Computed values

Bi1 Ir1 Ru1 Se2 Te1 in Pc by optB86b-vdW → theoretical density 10.53 g/cm³, energy above the lowest-energy combination of other phases 50 meV/atom
As6 Hf1 Mo1 Ta4 in P-6m2 by r²SCAN → theoretical density 11.43 g/cm³, cohesive energy (E$_{coh}$) 5.71 eV atom⁻¹, density of states at the Fermi level 0.341 per eV per atom